Simulation summary

Calculations on La3Ni2B2N3 in No. 139 (at the r2SCAN equilibrium geometry) with r²SCAN + Boltzmann transport with a constant mean free path (remark: this method missed its lab check; so anisotropic that a polycrystal's value can lie far from the mean) yield an apparent carrier density from the size of the mean Hall coefficient at 295 K of 1.92 ×10²² cm⁻³ and a Hall mobility at 295 K per nm of mean free path of 2.20 cm²/(V s). Calculations on a C atom (bonded to H and 2 N; C-N 1.32 to 1.34 Å) of intact adsorbed 1,2,4-triazole on bare TiN(100) (coverage 0.86 per nm²) with r²SCAN ΔSCF on r²SCAN+rVV10 geometries (remark: its lab check passed, but had no case like this; a charge-transfer final state, so the main line may lie higher) yield a core-level C 1s binding energy (from the Fermi level, calibrated to one measured line) of 286.74 eV. Calculations on bis(ethylcyclopentadienyl)ruthenium adsorbed on a full inhibitor layer of butanethiol (bound by BuSH + OH* → C4H9S* + H2O; 3.0 per nm²) on hydroxylated monoclinic ZrO2(-111) with 4.5 bridging OH nm⁻² (surface cell area 1.33 nm²) with transition-state theory on r²SCAN+rVV10 (remark: not checked against measurements; with estimated vibrations) yield a Arrhenius activation energy of molecular desorption (250 °C) of 0.78 eV, a log10 of the prefactor of molecular desorption in s⁻¹ (250 °C) of 18.2, a log10 of the rate constant of molecular desorption in s⁻¹ (150 °C) of 8.9, a log10 of the rate constant of molecular desorption in s⁻¹ (250 °C) of 10.7 and a log10 of the rate constant of molecular desorption in s⁻¹ (350 °C) of 11.9. Calculations on the gas-phase ion-pair dissociation e⁻ + FeH(CO) → Fe(CO)⁺ + H⁻ + e⁻ with PBE0-D3(BJ)//ωB97X-D3(BJ) (remark: not checked against measurements) yield a thermochemical threshold energy at 0 K of 9.18 eV. Calculations on Si-substituted Hf0.5Zr0.5O2 in the antipolar orthorhombic Pbca structure (3.12% of cation sites) with uncompensated vacancies on 1.56% of the O sublattice (σ = 0, single SQS configuration, Zr16Hf15SiO63) with DFT (PBEsol) (remark: not checked against measurements) yield an energy relative to the polar Pca21 phase of 8.0 meV per formula unit. With DFT (r2SCAN), we obtain for an O atom (bonded to 2 In and 1 Zn; 2.76 Å from the defect) at an O vacancy (charge 0; the missing O was bonded to 2 In and 2 Zn; nearest metals In at 1.8 Å, Zn at 2.0 Å, Zn at 2.1 Å, In at 2.4 Å and Zn at 3.2 Å) in amorphous InGaZnO_x (In/Ga/Zn molar ratio 3/1/1) (remark: not checked against measurements; a learned potential made the glass; with the core hole its sign may differ) an initial-state O 1s binding-energy shift (relative to its element's mean in the defect-free film) of -0.40 eV and an initial-state O 1s binding-energy shift (relative to the same atom without the defect) of 0.14 eV. With LAK on r²SCAN geometries, we obtain for an O atom (bonded to 2 In and 2 Zn at 1.92 to 2.41 Å) in amorphous indium-zinc oxide (1:2 In:Zn) (no defects, quench #2) (remark: such values missed their lab check; a learned potential made the glass) a quadrupole coupling C_Q of ¹⁷O of 3.10 MHz. Calculations on the 12 non-hydroxyl O atoms (those within 4 Å of the defect) at interstitial H (charge +1; as a hydroxyl; nearest metals Zn at 2.3 Å, Zn at 2.4 Å, Ga at 2.5 Å, In at 2.9 Å and In at 2.9 Å) in amorphous InGaZnO_x (In/Ga/Zn molar ratio 2/1/3) with DFT (r2SCAN) (remark: not checked against measurements; a learned potential made the glass; without the cell's charged background, about 0.2 eV higher per unit of positive charge) yield a mean initial-state O 1s binding-energy shift (relative to the same atoms without the defect) of -0.03 eV.